HfZn3 in P63/mmc was studied in DFT (r2SCAN), where its bare intraband plasma frequency ħω_p equals 4.58 eV, its smallest eigenvalue of the unscreened plasma frequency tensor equals 4.39 eV, its energy of the lowest-lying plasmon equals 15.35 eV, its −Re(ε)/Im(ε) at a wavelength of 633 nm equals 0.13, its solar absorptance at zero transmittance equals 42 % and its light transmittance τ<sub>v</sub> of a 10 nm layer equals 25 %.
Within r2SCAN+rVV10, Nb4SiTe4 in Pbam is found to have a DOS at the Fermi level of 0.13 per eV per atom.